Calculated properties

AgAuK2SSe (space group Cm, no. 8) was studied in LDA (remark: doubtful), where its enthalpy of mixing ΔH_mix from the P-6m2 end members K2AgAuS2 and K2AgAuSe2 equals 0.451 meV per atom.